Simulation summary

| Formula | Space group | Case | Theory | Remark | Electron effective mass [electron masses] |
|---|---|---|---|---|---|
| BiISe | Pnma, #62 | - | DFT (PBEsol) | - | 0.25 |
| Cd2MgS2Se2Zn | Fmm2, #42 | - | DFT (PBE) | - | 0.14 |
| HfSe6Zr2 | R-3, #148 | - | DFT (PBE) | - | 0.46 |
| AgGe2InO6 | R-3, #148 | - | LAK | - | 0.32 |
| CaO3Se | Pnma, #62 | - | DFT (PBE) | - | 1.67 |
| N4SiSnZn2 | Pc, #7 | - | PBE+D3 | - | 0.21 |
| SSe5Sn3 | Cm, #8 | - | r2SCAN+D3(BJ) | - | 0.34 |
| Br6Cd2CsRb | Fm-3m, #225 | - | DFT-LDA | - | 0.13 |
| Li3NaNb4O12 | R3, #146 | - | DFT (PBE) | doubtful | 1.23 |
| AsBrZr | P3m1, #156 | 2D form, 3 layers | PBE+D3(BJ) | - | 1.39 |
| PbS | - | 2D form | r2SCAN meta-GGA | - | 0.17 |
| CdMg7S4Se2Te2 | Pm, #6 | - | PW91 | - | 0.21 |